[RPBE//rev-vdW-DF2] the reaction cyclo[CCHCHCHCHCH]* → cyclo[CCCHCHCHCH]* + H* on Pt(111) (remark: not checked against measurements): energy change of the surface reaction, each species adsorbed on its own = -0.48 eV
[optB88-vdW//rev-vdW-DF2] the reaction Mo((CH3)3CN)2(CH3NCH2)(N(CH3)2)* → Mo((CH3)3CN)2(N(CH3)2)* + CH3NCH2* on Si-terminated Mo5Si3(110) (remark: this method puts whole depositions too far uphill): energy change of the surface reaction, each species adsorbed on its own = -1.62 eV
[r²SCAN+rVV10//rev-vdW-DF2] dissociation of adsorbed SiH3Cl into adsorbed SiH2Cl and H on CH2CHCH2-precovered Ni/Si-terminated NiSi(111) (1.7 CH2CHCH2/nm²), cell cross-section 1.16 nm^2 (remark: not checked against measurements): energy change of the surface reaction, each species adsorbed on its own = -1.21 eV
[RPBE//rev-vdW-DF2] CH3NCHCCH2* → CH2CCHNCH2* + H* on Al/Cu-terminated θ-CuAl2(101) (remark: not checked against measurements): energy change of the surface reaction, each species adsorbed on its own = 0.86 eV
[rev-vdW-DF2//r²SCAN+rVV10] OH-terminated anatase TiO2(001) with 4.7 terminal OH groups per nm², reaction O-H* + Ti(OEt)4 → O-Ti(OEt)3* + EtOH (first ligand exchange), periodic surface cell, 1.28 nm² (remark: not checked against measurements; other bonds change too; the path is probably at a poor site): reaction energy ΔE, separated reactants → separated products = -0.78 eV, ΔE_des of the gaseous product = 0.50 eV
[r²SCAN+rVV10] amorphous SiO2 with 4.1 OH per nm², etch step (*O)SiF3 + HF(g) + NH3(g) → *OH + NH3(g) + SiF4(g) (HF breaking the last Si-O back bond, with NH3 as the proton's relay; once the site has reacted with 1 HF), at a site where one Si atom starts bonded to F at 1.56, F at 1.57, F at 1.57, O at 1.59 Å, 1.45 nm² cell (remark: not checked against measurements; one patch of a glass that a learned potential made; one site of one small amorphous model; the surface is metastable, as it has a lower form): overall reaction energy, separated reactants to separated products = 0.02 eV, E_rxn at the best site found, isolated reactants to isolated products = -0.16 eV
[rev-vdW-DF2] reaction I2* → 2 I* on Al-terminated D023-ZrAl3(110) (remark: not checked against measurements): energy change of the surface reaction, each species adsorbed on its own = -2.43 eV
[optB88-vdW//rev-vdW-DF2] bond cleavage in adsorbed SiBrN(CH3)2 yielding SiN(CH3)2* + Br* on the Mo/Si termination of tetragonal MoSi2(110) (remark: not checked against measurements): energy change of the surface reaction, each species adsorbed on its own = -0.18 eV
[rev-vdW-DF2//r²SCAN+rVV10] hydroxylated hexagonal La2O3(0001) with a surface OH concentration of 10.0 × 10¹⁴ cm⁻², reaction O-H* + InMe3 → O-InMe2* + CH4 (first ligand exchange), periodic surface cell, 1.20 nm² (remark: not checked against measurements; other bonds change too): reaction energy ΔE, separated reactants → separated products = -1.72 eV, energy of reaction from isolated reactants to adsorbed products, before any product desorbs = -1.88 eV, ΔE_des of the gaseous product = 0.16 eV
[RPBE//r²SCAN+rVV10] β-Si3N4(0001) with 6.0 NH2 and 6.0 NH per nm², reaction N-Zr(NMe2)3* + N2H4 → N-Zr(NMe2)2(NHNH2)* + HNMe2 (co-reactant's ligand exchange; following N-H* + Zr(NMe2)4 → N-Zr(NMe2)3* + HNMe2; the grafted Zr is bonded to one NH and one NH2 of the surface), 1.50 nm² cell (remark: not checked against measurements): overall reaction energy ΔE (isolated reactants → isolated products) = -0.21 eV, E(separated products) − E(separated reactants) at the best site found = -0.41 eV, E(adsorbed products before desorption) − E(separated reactants) = 0.55 eV, energy required to desorb the gaseous product = -0.76 eV
[rev-vdW-DF2] H2* dissociation to 2 H* on Ir(111) pre-covered with 5.8 I atoms/nm², cell cross-section 1.03 nm^2 (remark: not checked against measurements; an adsorbed state may be short-lived; only a state on top of the layer, and a chemisorbed one may have been missed): energy change of the surface reaction, each species adsorbed on its own = -0.86 eV
[RPBE//rev-vdW-DF2] the reaction Al(CH3CH(CH2)CH3)3Cl* + NiCl* → Al(CH3CH(CH2)CH3)2Cl* + Ni(CH3CH(CH2)CH3)Cl* on Al-terminated Ni2Al3(10-11) (remark: this method puts whole depositions too far uphill): energy change of the surface reaction, each species adsorbed on its own = -0.21 eV
[r²SCAN+rVV10] RuAl(110) with 9.0 F per nm² on its terrace, etch step *RuF4 + *F → RuF5(g) (the Ru is an adatom, and takes F from the terrace), 1.00 nm² cell (remark: not checked against measurements; includes a rearrangement of the surface; its electronic state is in doubt; other bonds change too; r2SCAN+rVV10's magnetism here may be an artefact; the initial surface has a lower form): reaction energy to the adsorbed products, before desorption = -1.00 eV
[PBE0-D3(BJ) on r²SCAN+rVV10 geometries] glassy InGaZnO4, reaction Zn-O + HCl → Zn-Cl + H-O of one molecule with one Zn-O bond, one site picked for a low TS, d(Zn–O) = 1.92 Å, CN(attacked Zn) = 4 O, CN(leaving O) = 2 Ga + 1 Zn, angles to the bond at O = 122°, 123° (remark: the same calculation in r2SCAN+rVV10 missed its lab check on reaction energies; a learned potential made the glass; other bonds change too; the search is unsure in glasses with a metal; the molecule falls apart with no barrier; the attacked bond doesn't fully break; the energy may include a settling of the glass): reaction energy ΔE referenced to the isolated molecule and the bare glass, negative if favorable = -0.52 eV
[RPBE//rev-vdW-DF2] the reaction Si3H8* → SiH3SiH2SiH2* + H* on Si-terminated CoSi2(111) precovered with 1.8 PF3 per nm², 1.12 nm² cell (remark: not checked against measurements): energy change of the surface reaction, each species adsorbed on its own = -0.65 eV
[r²SCAN+rVV10] silicon-rich amorphous SiN:H network in which H makes up 13% of the atoms (Si52N56H16 cell), reaction Si-Si + NH3 → Si-NH2 + H-Si of one molecule with one Si-Si bond, lowest value found among bonds of this type (remark: this method missed its lab check on reaction energies; the glass is a bond-switching model): reaction energy ΔE referenced to the isolated molecule and the bare glass, negative if favorable = -2.47 eV
[r²SCAN+rVV10] Ge(111), with one H on each top Ge atom, etch step (*Ge)GeCl3 + Cl(g) → *Ge• + GeCl4(g) (Cl• breaking the last Ge-Ge back bond), 1.25 nm² cell (remark: not checked against measurements; its electronic state is in doubt; without the halogen atom's spin-orbit coupling): overall reaction energy, separated reactants to separated products = -0.99 eV, energy of reaction from the isolated reactants to the adsorbed products, without desorption = -1.28 eV
[RPBE//rev-vdW-DF2] HI* + O* ⟶ OH* + I* over the Si termination of HfSi(210) (axes b < c < a) (remark: not checked against measurements): energy change of the surface reaction, each species adsorbed on its own = -0.85 eV
[rev-vdW-DF2] reaction Ti(N(CH3)2)3(Cp)* + H* → Ti(N(CH3)2)3* + CpH* on N/Ti-terminated TiN(100) (remark: this method puts whole depositions too far uphill): energy change of the surface reaction, each species adsorbed on its own = -1.02 eV
[rev-vdW-DF2//r²SCAN+rVV10] 2×2-reconstructed InN(0001) with N adatoms and H termination outside the reaction site, reaction C2H5* + H* → C2H6(g) (recombinative desorption) at an adatom and the nearest rest atom (N-C2H5 and In-H), periodic surface cell, 1.30 nm² (remark: not checked against measurements; a structure isn't fully relaxed): net reaction energy to the desorbed, separated products = 1.60 eV, ΔE_des of the gaseous product = 0.27 eV
[RPBE//r²SCAN+rVV10] bare (110) facet of In0.5Ga0.5As, etch step *InF2 + HF(g) → *InF2-F + H (on 1 As), where F is shared with Ga (HF splitting its H-F bond; once the site has reacted with 2 HF), 1.46 nm^2 surface supercell (remark: not checked against measurements; the alloy is an ordered stand-in): reaction energy ΔEr from the isolated reactants to the product = -0.25 eV
[rev-vdW-DF2] CHCC(O)CHCHCC* fragmentation step giving CCCHCHCO* + CHC* on an Rh(100) slab (remark: not checked against measurements): energy change of the surface reaction, each species adsorbed on its own = -0.63 eV
[RPBE//r²SCAN+rVV10] H-covered Si(110), reaction H* + H* → H2(g) (recombinative desorption) at two top atoms that face each other across a trough (Ge-H and Ge-H), 1.25 nm² cell (remark: not checked against measurements): net reaction energy to the desorbed, separated products = 1.42 eV, reaction energy to the adsorbed products, before desorption = 1.42 eV, ΔE_des of the gaseous product = -0.01 eV
[optB88-vdW//rev-vdW-DF2] the reaction Ni(dmap)* → Ni(CH3N(CH3)CH2C(CH3)O)* + H* on Al-terminated NiAl(100), dmap: 1-dimethylamino-2-propoxide (remark: this method puts whole depositions too far uphill): energy change of the surface reaction, each species adsorbed on its own = 0.21 eV
[optB88-vdW//rev-vdW-DF2] decomposition of surface-bound H2O to surface-bound OH and H on Mo(321) with 7.2 coadsorbed Cl atoms per nm², cell cross-section 1.11 nm^2 (remark: not checked against measurements): energy change of the surface reaction, each species adsorbed on its own = -1.27 eV
[r²SCAN+rVV10] glassy Si2N2O, reaction Si-N + CH3OH → Si-OCH3 + H-N of one molecule with one Si-N bond, one site selected as typical, initial bond length 1.69 Å, attacked Si linked to 1 O and 3 N, leaving-group N to 3 Si at 90° and 156° to the bond being broken (remark: this method missed its lab check on reaction energies; a learned potential made the glass; other bonds change too; the attacked bond doesn't fully break): reaction energy ΔE referenced to the isolated molecule and the bare glass, negative if favorable = 2.61 eV
[optB88-vdW//rev-vdW-DF2] elementary step TiI4* + SiI3* → TiI3* + SiI4* on Si/Ti-terminated Ti5Si3(0001) (remark: this method puts whole depositions too far uphill; the program warned about an electronic state): energy change of the surface reaction, each species adsorbed on its own = 1.22 eV
[r²SCAN on r²SCAN+rVV10 geometries] glassy LaAlO3, reaction La-O + HBr → La-Br + H-O of one molecule with one La-O bond, one scissile bond of 2.79 Å picked for a low-energy TS, attacked La centre bearing 6 O, departing O bearing 4 La at 87°, 127° and 130° to the scissile bond (remark: the same calculation in r2SCAN+rVV10 missed its lab check on reaction energies; a learned potential made the glass; other bonds change too; the search is unsure in glasses with a metal; the molecule falls apart with no barrier; the attacked bond doesn't fully break): reaction energy ΔE referenced to the isolated molecule and the bare glass, negative if favorable = -0.62 eV
[ωB97M-V//r²SCAN+rVV10] GaP(001) 2×2 surface under H coverage, reaction Ga(CH3)3(g) + H* → Ga(CH3)2* + CH4(g) (exchange with a surface group; the molecule's C atom bonds to the surface group's H atom, and the rest of the molecule stays on the surface) at a surface P atom, 1 H atom per dimer, A_cell = 1.18 nm² (remark: not checked against measurements): reaction energy ΔE, separated reactants → separated products = -0.93 eV, energy of the separated products relative to the separated reactants, at the best site found = -1.25 eV, energy of reaction from isolated reactants to adsorbed products, before any product desorbs = -1.16 eV
[RPBE//rev-vdW-DF2] decomposition of SiH3I* to SiH2I* and H* on the Sc/Si-terminated (010) surface of ScSi indexed with c < a < b (remark: not checked against measurements; a pose with a barely broken bond is lower; a bond is so stretched that an adsorbate may be little more than its pieces): energy change of the surface reaction, each species adsorbed on its own = -0.60 eV
[r²SCAN+rVV10] clean AlSb(110) surface, reaction In(CH3)3(g) → In(CH3)2* + CH3* (dissociative adsorption; In(CH3)2 goes to the Sb atom and CH3 to the Al atom) at two bonded surface atoms (bare Al and bare Sb), periodic surface cell, 1.61 nm² (remark: not checked against measurements): overall reaction energy, from the separated reactants to the product = -1.98 eV
[rev-vdW-DF2//r²SCAN+rVV10] bare monoclinic ZrO2(-111), ligand transfer O* + BBr3 → O-BBr2* + Br*, which hands Br to a top Zr atom (originally bonded to 6 O), 1.33 nm² cell (remark: not checked against measurements; the ligand ends on another atom): reaction energy ΔEr from the isolated reactants to the product = -2.95 eV